Crystal, Space group, Theory, Average volume per atom [Å3/atom]
Pd6Te3Se, R3, DFT (PBEsol), 20.2
TaTi5N6, P-3m1, HSE06 hybrid DFT, 9.5